Simulation summary

1. ordered Hf0.75Zr0.25O2 (space group #25), hafnium-site indium (InHf) (site 2 of 2), site fraction 1/6: DFT-PBEsol (remark: doubtful: the moment doesn't fit the electron count, so bands are partly filled on this k-mesh) total spin moment per cell 0.839 Bohr magnetons, maximum local spin moment 0.114 Bohr magnetons